Calculated properties

trigonal Nb₄CAs₃ in P3m1
functional: PBE
remark: doubtful: it includes the strain energy of another functional's geometry
enthalpy of formation: -0.40 eV/atom